DFT-PBE gives Ni6As2P (P-6) (remark: doubtful: it includes the strain energy of another functional's geometry) a mixing enthalpy with respect to P-62m Ni<sub>2</sub>P and P-62m Ni<sub>2</sub>As of 3.588 meV/atom.